Computed values

Crystal & Space group & System & Functional & Remark & Energy of substitution [eV] \\
\hline
W2N3 & Cm & Mo substituting for W (site 1 of 3), 1 in 12 & DFT-r2SCAN & - & -0.06 \\
Fe3C-type Pt3Si & - & substitutional As impurity at the Si site (AsSi), substituted fraction x = 1/8 & SevenNet-0 (machine-learned potential) & - & 1.46 \\
β-Sr2SiO4 & P2_1/c & substitutional Cu impurity at the Si site (CuSi), substituted fraction x = 1/4 & DFT-r2SCAN & - & 9.98 \\
MgAl2O4 & Cmcm & P substituting for Mg, 1 in 10 & DFT-HSE06 & - & 6.86 \\
SrRh2P2 & P3_221 & substitutional Fe impurity at the Rh site (FeRh) (site 2 of 2), substituted fraction x = 1/12 & PET-OMat-S (machine-learned potential) & - & 0.49 \\
B1 CdO & - & substitutional Br impurity at the O site (BrO), substituted fraction x = 1/16 & MS-PBEl & doubtful: it includes the strain energy of another functional's geometry & 2.68 \\
orthorhombic-II HfO2 & - & substitutional Cu impurity at the Hf site (CuHf), substituted fraction x = 1/16 & DFT-r2SCAN & doubtful & 11.83 \\
Ba4ScPb3O12 & Im-3m & substitutional In impurity at the Pb site (InPb), substituted fraction x = 1/6 & PET-OMat-S (machine-learned potential) & - & -0.43 \\